Formula; Case; Method; Remark; Result
alpha-cristobalite SiO2 (101) surface, single silanol coverage 4.9 /nm²; "reaction O-WF5* + N2H4 → O-WF4(NHNH2)* + HF (co-reactant's ligand exchange; following O-H* + WF6 → O-WF5* + HF; the grafted W is bonded to one O of the surface), 1.63 nm² cell"; transition-state theory on r²SCAN+rVV10; "this method missed its lab check on barriers; a higher saddle may lie on the way; a lower path may exist; the products lie above the transition state"; "log10 of the rate in s⁻¹ per unoccupied site for gas-phase reactant at 1 Torr crossing the barrier at 200 °C -2.6; log10 of the rate in s⁻¹ per unoccupied site for gas-phase reactant at 1 Torr crossing the barrier at 300 °C -2.6; log10 of the rate in s⁻¹ per unoccupied site for gas-phase reactant at 1 Torr crossing the barrier at 400 °C -2.5; common logarithm of the rate constant in s⁻¹ for the adsorbed reactant to cross the barrier at 100 °C -3.7; common logarithm of the rate constant in s⁻¹ for the adsorbed reactant to cross the barrier at 200 °C -0.7; common logarithm of the rate constant in s⁻¹ for the adsorbed reactant to cross the barrier at 300 °C 1.3"
(2×1) Ge(100) with Cl on every dimer atom, one each; "etch step (*Ge)GeCl3 + Br(g) → *Ge• + GeBrCl3(g) (Br• breaking the last Ge-Ge back bond; once the site has reacted with 2 Cl2), 1.28 nm² cell"; transition-state theory on HSE06-D3(BJ)//r²SCAN+rVV10; "this method missed its lab check on barriers; includes the strain of a crowded layer; semilocal DFT tends to lower or remove radicals' barriers; without the halogen atom's spin-orbit coupling"; "base-10 logarithm of the forward rate per unoccupied site in s⁻¹, from the gas at 1 Torr, 25 °C -1.0; base-10 logarithm of the forward rate per unoccupied site in s⁻¹, from the gas at 1 Torr, 250 °C 1.1; base-10 logarithm of the forward rate per unoccupied site in s⁻¹, from the gas at 1 Torr, 600 °C 2.4"